## AlP (F-43m) with Be on 6.25% of the Al sites (1.5×10²¹ cm⁻³), periodic array of neutral dopants, at the undoped r2SCAN lattice, no spin-orbit coupling
TASK on r2SCAN geometries results
remark: the same calculation in HSE06 missed its lab check
optical effective mass of the holes: 0.646 m_e
unscreened plasma energy: 1.80 eV

## bulk GaP (F-43m) in which 1.56% of the gallium sites are occupied by zinc (impurity density 3.9×10²⁰ cm⁻³), periodic dopants in the neutral charge state, lattice vectors of the r2SCAN-relaxed undoped host, spin-orbit effects omitted
TASK on r2SCAN geometries results
remark: the same calculation in HSE06 missed its lab check
optical effective mass of the holes: 0.436 m_e
unscreened plasma energy: 1.10 eV